Calculated properties

Compound & System & Theory & Strain-induced change in total energy [meV atom⁻¹] & Mean biaxial stress (tension positive) [GPa] \\
\hline
rhombohedral graphite (C) & +1.5% biaxial strain parallel to (0001), zero out-of-plane strain & rev-vdW-DF2 & 14.53 & 17.37 \\